With HISS, we obtain for ordered Cd₀.₅Hg₀.₅S in R3m (at 3 GPa) a calculated band gap of 1.54 eV.
With GGA-PBEsol, we obtain for MgZn2SeTe2 in Imm2 (+6.75% shear strain between [100] and [010]) (remark: without LO-TO splitting) a top zone-centre optical mode of 271 cm-1.
With MACE-MPA-0 (machine-learned potential), we obtain for Au₂PdZn intermetallic in P4/mmm a V/N of 16.3 Å3/atom.
Calculations on Na₂CuSiS₂Se₂ in Fmm2 with GGA-PBEsol yield a minimum optical phonon frequency ω_min at the Γ point (imaginary modes negative) of 71.59 cm-1.
Calculations on LaSc3O6 in R3 with r²SCAN+rVV10 yield a V/N of 12.6 Å3/atom.
With r²SCAN+D3(BJ), we obtain for N₂S₃O in Cc a calculated band gap of 2.34 eV.
Calculations on SrAgBi intermetallic in P6₃/mmc with optB88-vdW yield a formation energy of -0.68 eV/atom.
With GGA-PBEsol, we obtain for CuHg2GaTe4 in I-4 a V/N of 30.3 Å3/atom.
With r²SCAN, we obtain for Ga₃BAs₄ in R3m a minimum optical phonon frequency ω_min at the Γ point (imaginary modes negative) of 55.57 cm-1, a mean phonon thermal conductivity κph at a temperature of 300 K of 20.39 W/(m·K), a lattice contribution to the thermal conductivity normal to the c axis at 300 K of 21.10 W/(m·K) and a direction-averaged lattice contribution to the thermal conductivity at 300 K with every element isotopically pure of 20.78 W/(m·K).
With HSE06, we obtain for WZr₃Si₃Ge in Pm (on the lattice of WTi3Si3Ge) a calculated band gap of 0.00 eV.
Calculations on the gold tin bromide Au₂SnBr₆ in R3̄ (at 4 GPa) with optB88-vdW yield a V/N of 25.9 Å3/atom.
With r²SCAN, we obtain for CsRbCdSnCl₆ in R3 a formation energy of -1.69 eV/atom.